SnO2 (P42/mnm) with Cl on 2.08% of the O sites (1.1×10²¹ cm⁻³), periodic array of neutral dopants, at the undoped r2SCAN lattice, site symmetry mm2, no spin-orbit coupling by HSE06 on r2SCAN geometries (remark: not checked against measurements; another form is close in energy, and other methods may prefer it) => E_F − E_CBM 1.347 eV
hafnium zirconate (Pc), platinum dopant on a hafnium site, μ_tot(q = 0) = 0 μB, μ_tot(q = -1) = 1 μB by HSE06 hybrid DFT (remark: such energies were too low in their lab check) => vertical PL energy, conduction band electron captured by the defect at q = 0 0.89 eV, vertical optical ionization energy, electron to the conduction band, initial charge state -1 4.30 eV
freestanding anatase (I41/amd) TiO2 (001) slab with 6 cation layers, 2×2 cell, with 3 × (O replaced by 2 F) on each face per 57 Å² cell by one-shot HSE06 on r2SCAN+rVV10 orbitals and geometries (remark: not checked against measurements) => surface energy σ (mean of both faces, relative to the crystal and free HF and H2O at 0 K) -0.43 J/m², formation energy of the F-substituted slab from the clean slab and HF with loss of H2O, per O replaced by 2 F (negative if favourable) -1.791 eV, ionisation energy change ΔIE from the bare film (bulk band-edge reference, two-face average) 1.76 eV
monoclinic HfO2(-111) hydroxylated to 2.3 bridged and 2.3 terminal OH groups/nm², O atom (bonded to H and C, and to Hf of the surface; donating an H bond to O) of intact adsorbed acetylacetone (enol), adsorption density 0.76 nm⁻² by HSE06 ΔSCF on r2SCAN+rVV10 geometries (remark: not checked against measurements; at best metastable, as a reacted form is lower; a bond of the surface opens) => core-level O 1s binding-energy shift (relative to O bonded to H and C in gaseous Hacac) -1.26 eV
Cl-terminated Si(001)-(2×1) with rebonded SB steps, reaction H2(g) + Cl* → H* + HCl(g) (exchange with a surface group; the two bonds swap partners) at a surface Si atom that is rebonded to a step, 4.73 nm² surface cell by ωB97M-V//r2SCAN+rVV10 (remark: not checked against measurements; includes a rearrangement after desorption) => overall reaction barrier, maximum energy rise from any state to a subsequent state, including product desorption 2.11 eV
gas-phase dissociative electron attachment e⁻ + CF2=CFCH=CH2 → CH2CHCCF2 + F⁻, parent molecule: 1,1,2-trifluoro-1,3-butadiene by CCSD(T)//ωB97X-D3(BJ) (remark: not checked against measurements) => thermochemical threshold at 0 K 1.52 eV
H_i in a-In-Ga-Zn-O (In:Ga:Zn = 5:1:3), q = +1, O–H group with O–Zn = 2.02, 2.03, 2.08 Å and H···O = 1.72 Å to the next O by r2SCAN meta-GGA (remark: a learned potential made the glass; this method's wavenumbers just missed their lab check) => calculated harmonic O-H stretch frequency 3110 cm-1, O–H bond length 0.997 Å, net Bader charge of H 0.61 e
gas-phase abstraction reaction of WOCl4 with SiH3 to give WOCl3 and SiH3Cl by ωB97X-D3(BJ) => reacting W-Cl bond length in reactant 1 2.28 Å, Mayer bond order of the first reactant's reacting tungsten–chlorine bond 1.10, W partial charge in the first reactant (Hirshfeld scheme) 0.69 e
α-cristobalite SiO2(101) with 4.9 single silanols per nm², reaction O-Zr(C5H5)(NMe2)2* + H → O-Zr(C5H5)(NMe2)* + HNMe2 (ligand's removal by a hydrogen atom; following O-H* + ZrCp(NMe2)3 → O-Zr(C5H5)(NMe2)2* + HNMe2; the grafted Zr is bonded to one O of the surface), 1.63 nm² cell by r2SCAN+rVV10 (remark: other bonds change too) => change in the reaction energy on including ZPE, for separated reactants going to separated products 0.28 eV
Pt (111), bare, inhibitor layer of butylphosphonic acid (bound by BuPO3H2 → PC4H10O3* + ½ H2), lateral cell area 1.67 nm², 0.6 molecules per square nanometre by r2SCAN+rVV10 => average carbon–platinum distance for the bonds that attach the adsorbate to the surface 2.08 Å, average oxygen–platinum distance for the bonds that attach the adsorbate to the surface 2.15 Å, mean Bader charge of the largest adsorbed fragment of a molecule 0.11 e, change in surface dipole moment per simulation cell from the uninhibited surface (positive when its positive end faces outward) 0.81 e Å
antimony substituting for a threefold-coordinated silicon atom bonded to three nitrogen atoms close to the interface of SiO2 on Si3N4, d_int = 6.8 Å (in a-Si3N4, from interface #1) by HSE06 hybrid DFT (remark: one site in one model) => net spin moment, q = -1 1 μ_B, d_min of the Sb atom (bond to N, q = -1) 2.099 Å, q_IAO(Sb), charge state -1 0.85 e, largest atomic Hirshfeld spin population, on Sb, charge state -1 0.52 μ_B
β-Si3N4 (P63/m), Ca on Si's site by HSE06 hybrid DFT (remark: this charge state isn't settled) => d_min(Ca–N), q = +4 2.32 Å, off-centre displacement of the Ca atom at charge +4 1.99 Å, d_min(Ca–N), q = +1 2.25 Å, off-centre displacement of the Ca atom at charge +1 2.24 Å, d_min(Ca–N), q = 0 2.23 Å, off-centre displacement of the Ca atom at charge 0 2.23 Å
pristine RuAl(110), surface Ru atom (bonded to 6 Al and 4 Ru, and to O and C of the adsorbate; 0.1 Å above the adsorbate-free surface's top heavy atom; one of 2 alike) beside intact adsorbed CoCp(CO)2, adsorption density 1.00 nm⁻² by PBEsol ΔSCF on r2SCAN+rVV10 geometries (remark: its lab check passed, but had no case like this; its calibration, in a metal, may not carry over) => Ru 3d5/2 core-electron binding energy (CEBE) from E_F on a scale anchored to one measured line 278.89 eV
the gas-phase reaction VO(OtBu)3 → VO(OH)(OtBu)2 + Me2C=CH2 by CCSD(T)//PBE0-D3(BJ) (remark: not checked against measurements) => reaction enthalpy at 298 K 83.3 kJ mol⁻¹
gaseous Cu(hfac)(vtms), 10 Pa in 100 Pa of N2, hfac: hexafluoroacetylacetonate, vtms: vinyltrimethylsilane, SiC5H12 by unimolecular rate theory on CCSD(T)//PBE0-D3(BJ) (remark: the same calculation in ωB97M-V missed its lab check on main-group rates) => common logarithm of the upper bound to the total one-step unimolecular thermal decomposition rate in s⁻¹ at 100 °C -6.9, common logarithm of the upper bound to the total one-step unimolecular thermal decomposition rate in s⁻¹ at 200 °C -1.3, common logarithm of the upper bound to the total one-step unimolecular thermal decomposition rate in s⁻¹ at 300 °C 2.4, common logarithm of the upper bound to the total one-step unimolecular thermal decomposition rate in s⁻¹ at 400 °C 5.0, temperature giving an upper bound of 0.01 s⁻¹ on the total first-order rate constant for one-step unimolecular decomposition 185 °C
aluminium (Fm-3m), complex formed by two interstitial nitrogen atoms, 108-site supercell, N–N distance 3.20 Å, no shared host neighbors, each N coordinated by 4 Al by r2SCAN meta-GGA (remark: not checked against measurements; the interaction reaches far, so further shells and periodic images may matter) => binding energy (positive for attraction) 0.186 eV
Ru (P63/mmc), Cd on Ru's site by r2SCAN + defect scattering theory => orientationally averaged specific residual resistivity (dilute limit) 6.38 μΩ cm per at.%, a-axis residual resistivity per atomic percent in the dilute limit 6.92 μΩ cm per at.%, c-axis residual resistivity per atomic percent in the dilute limit 5.31 μΩ cm per at.%
In single atom + V_Te(top) in free-standing 1H-MoTe2 monolayer, at the site where it settles coming from above, 62 atoms per repeat unit of the sheet by HSE06+rVV10 on r2SCAN+rVV10 geometries => HOMO energy relative to the vacuum level on the atom's side -5.29 eV, lowest unoccupied level relative to vacuum on the atom side -4.05 eV
amorphous indium zinc oxide with an atomic In:Zn ratio of 5:1, O atom (neighbours In at 2.14 Å (which has 6 O), In at 2.16 Å (5 O), In at 2.16 Å (6 O), In at 2.32 Å (6 O)), pristine structure from quench run 1 by HSE06 ΔSCF on r2SCAN geometries (remark: not checked against measurements; a learned potential made the glass) => ΔE_B(O 1s) with respect to the pristine-film O average 0.29 eV
gas-phase ion-pair formation e⁻ + TaF4(SMe) → TaF3(SMe)⁺ + F⁻ + e⁻ by B2GP-PLYP-D3(BJ)//ωB97X-D3(BJ) (remark: not checked against measurements) => thermochemical threshold at 0 K 9.52 eV
P42/nmc tetragonal HfO2, Cr on 18.8% of cation sites, compensating O vacancies on 4.69% of O sites, 0 GPa, Hf26Cr6O61 quasirandom supercell, single configuration by DFT (PBEsol) (remark: not checked against measurements; the tetragonal cell is distorted, and is tetragonal only on average) => short lattice constant of the pseudocubic cell 5.011 Å, intermediate pseudocubic lattice constant 5.023 Å, longest pseudocubic lattice parameter 5.087 Å
the gas-phase dissociation ScH(OMe)2 → ScH(OMe) + OCH3 by PBE0-D3(BJ)//ωB97X-D3(BJ) (remark: not checked against measurements) => bond dissociation energy (BDE) at 0 K 4.84 eV
wurtzite Al0.67Sc0.33N with Be on 6.25% of the cation sites and compensating vacancies on 2.08% of the N sites, stress-free, one quasi-random Al29Sc16Be3N47 cell by DFT-LDA (remark: the same calculation in r2SCAN+rVV10 missed its lab check) => ε_∞,⊥ 5.44, optical dielectric constant along the c-axis 5.78
a-InGaZnO4, Zn atom (neighbours O at 1.87 and 1.95 Å; H at 1.96 Å; nearest metal Ga at 2.54 Å; 1.85 Å from the defect) at an O vacancy holding one H (charge 0; as H on metal; the missing O was bonded to 1 Ga and 2 Zn; nearest metals Zn at 1.9 Å, Ga at 1.9 Å, Zn at 2.2 Å, Ga at 2.8 Å and Zn at 2.9 Å) by HSE06 on r2SCAN geometries (remark: not checked against measurements; a learned potential made the glass; the structure isn't a minimum in HSE06; the isotropic part lacks core polarization; this form is never the stable one in HSE06) => isotropic part of the ⁶⁷Zn hyperfine interaction 321 MHz, smallest-magnitude ⁶⁷Zn A-tensor principal component 306 MHz, intermediate-magnitude principal value of the ⁶⁷Zn hyperfine tensor 310 MHz, largest-magnitude ⁶⁷Zn A-tensor principal component 348 MHz
gas-phase dissociative ionization e⁻ + RhCp(NCMe) → RhCp + MeCN⁺ + 2 e⁻, NCMe: acetonitrile by r2SCAN-D4//ωB97X-D3(BJ) (remark: not checked against measurements) => thermochemical threshold at 0 K 13.05 eV
wet-etch step in which HF and H3O⁺ in water jointly break the Zr-O bond of the ZrO2 cluster model Zr(OH)3-OZr(OH)3, 3 more waters included explicitly, 1 mol dm⁻³ etchant with its components already associated, metal first takes up the new ligand by ωB97M-V/SMD//B3LYP-D4 (remark: this method missed its lab check; the change with temperature is unreliable; the metal has fewer neighbors than in many solids, so may react far more easily than its film; the metal may hold too few waters; ωB97M-V's barriers on metals are below measured ones; forms with a further bridge, which can be much lower, were left out) => maximum Gibbs energy rise from the reactants or any minimum to a later transition state at 80 °C 49.9 kJ mol⁻¹, log10 of the Eyring rate constant per bond (s⁻¹) at 80 °C and 1 M preassociated etchant 5.5
monoclinic zirconium(IV) oxide, carbon interstitial defect, q = +4, point group C1 by PBEsol at r2SCAN's lattice (remark: the structure may be metastable in r2SCAN) => average C–O bond length over 3 bonds to the defect C 1.290 Å
antipolar orthorhombic (Pbca) ZrO2 doped with 12.5 cat.% Al, charge-compensated by oxygen vacancies on 3.12% of the O sites, 0 GPa, Zr28Al4O62 quasirandom supercell, single configuration by DFT-LDA (remark: not checked against measurements; the polar phase is strongly distorted) => ΔE relative to the polar Pca2_1 phase 29.3 meV per formula unit
OSG network (SiCOH) of composition Si32C16O48H32 whose bridging units are 25% CH2, one NH3 molecule, TS, bottleneck of a single cell, ring of 8 Si + 3 C + 5 O, center 2.3 Å from nearest unperturbed host atom, min. contact H–H 1.88 Å by r2SCAN+rVV10 (remark: the glass is a bond-switching model) => 7th highest harmonic frequency of the guest (host atoms fixed) 370 cm-1, 8th highest harmonic frequency of the guest (host atoms fixed) 350 cm-1, 9th highest harmonic frequency of the guest (host atoms fixed) 260 cm-1, 10th highest harmonic frequency of the guest (host atoms fixed) 200 cm-1, 11th highest harmonic frequency of the guest (host atoms fixed) 160 cm-1
bare W(110), inhibitor layer of ethanethiol (bound by EtSH → C2H5S* + ½ H2), 1.48 nm² cell by rev-vdW-DF2//r2SCAN+rVV10 (remark: r2SCAN+rVV10 missed its lab check on layers' densities and losses; the full layer's count is a toss-up) => reaction energy per added molecule from 5.4 to 6.1 per nm² -1.92 eV, reaction energy per added molecule from 6.1 to 6.7 per nm² -0.38 eV
H-covered InP(001)-2×2, neutral Te atom on P's site, one H on each dimer, 1.39 nm² cell by HSE06-D3(BJ)//r2SCAN+rVV10 (remark: r2SCAN+rVV10 missed its lab check) => segregation energy from the ninth atomic layer to the third atomic layer (negative if favourable) -0.30 eV, segregation energy from the ninth atomic layer to the fifth atomic layer (negative if favourable) -0.20 eV, segregation energy from the ninth atomic layer to the seventh atomic layer (negative if favourable) -0.13 eV
individual Xe atom on an unsupported graphene layer without defects by r2SCAN+rVV10 (remark: r2SCAN+rVV10 missed its lab check on the few such cases measured; bonds of the sheet break open) => permeation transition-state energy relative to the gas phase 20.22 eV, diffusion barrier through the sheet, starting from the physisorption site 20.37 eV